DFT results

Crystal	Case	Functional	Remark	Share of the conduction band minimum on layer 1 from the bottom [%]	Share of the conduction band minimum on layer 2 from the bottom [%]	Share of the conduction band minimum on layer 3 from the bottom [%]	Share of the conduction band minimum on layer 4 from the bottom [%]
4-layer WSe2 film with an AbA/BcB/AbA/BaB stacking sequence	sites lettered from the bottom, anions in capitals	r²SCAN+rVV10	not checked against measurements	10	23	43	24
4-layer MoSe2 slab with the stacking sequence AbA BcB CbC AcA	sites lettered from the bottom, anions in capitals	r²SCAN+rVV10	not checked against measurements	16	34	34	16
4L WS2 (AbA-CaC-BcB-CbC)	sites lettered from the bottom, anions in capitals	HSE06 on r²SCAN+rVV10 geometries	not checked against measurements	0.00	0.00	100	0.00
4-layer stack of H-MoTe2 in AbA CaC AbA BaB stacking	sites lettered from the bottom, anions in capitals	HSE06 on r²SCAN+rVV10 geometries	not checked against measurements	12	39	34	15
4-layer stack of BN in Ab Ca Bc Cb stacking	sites lettered from the bottom, anions in capitals	rev-vdW-DF2 with spin-orbit coupling	not checked against measurements	36	38	21	5
MoS2 (4 layers, AbA BcB CaC BcB from bottom to top)	sites lettered from the bottom, anions in capitals	r²SCAN+rVV10	not checked against measurements	100	0.00	0.00	0.00
4-layer stack of InSe in AbbA BaaB AccA CaaC stacking	sites lettered from the bottom, anions in capitals	rev-vdW-DF2 with spin-orbit coupling	not checked against measurements	22	26	28	24